When the (10-11) surface of Sn4Bi2P (No. 166) (7.4 Å thick) is calculated with vdW-DF-cx, the surface energy is 0.53 J/m2.
When the (010) surface of Ba2AgCu (No. 11) (9.3 Å thick) is calculated with MS-B86bl (remark: doubtful: it includes the strain energy of another functional's geometry), the surface energy is 0.42 J/m2.
We ran BEEF-vdW on the (010) surface of Al5P2As2Sb (No. 8) (4.0 Å thick) (remark: doubtful: it includes the strain energy of another functional's geometry) and found that its surface energy is 0.63 J/m2.
We ran HSE06 on the (100) surface of HfTiSi (P4/nmm) (11.2 Å film) (remark: doubtful: it includes the strain energy of another functional's geometry) and found that its surface energy is 2.45 J/m2.